[r2SCAN+rVV10//rev-vdW-DF2] surface dissociation step CH2CHC* + * → CHCHC* + H* on Co/Si-terminated CoSi(100) (remark: not checked against measurements; the slab's lower magnetic state isn't used): reaction energy (each species adsorbed separately) = 0.23 eV
[LAK ΔSCF on r2SCAN geometries] low-density a-InGaZnO4 (ρ = 4.75 g/cm³), O atom (of those within 4 Å) whose 1s level changes most at an O vacancy holding one H (charge +1) (remark: not checked against measurements; a learned potential made the glass; without the cell's charged background, about 0.2 eV higher per unit of positive charge; some sites include a lasting rearrangement of the glass): core-level O 1s binding-energy shift (relative to its element's mean in the defect-free film, mean over 23 sites) = 0.29 eV, core-level O 1s binding-energy shift (relative to its element's mean in the defect-free film, lowest of 23 sites) = -0.32 eV, core-level O 1s binding-energy shift (relative to its element's mean in the defect-free film, highest of 23 sites) = 0.83 eV, core-level O 1s binding-energy shift (relative to its element's mean in the defect-free film, mean over the 3 sites where it's bonded to 2 In and 1 Ga) = 0.34 eV, core-level O 1s binding-energy shift (relative to its element's mean in the defect-free film, mean over the 3 sites where it's bonded to 2 In, 1 Ga and 1 Zn) = 0.66 eV, core-level O 1s binding-energy shift (relative to its element's mean in the defect-free film, mean over the 3 sites where it's bonded to 2 In and 1 Zn) = 0.14 eV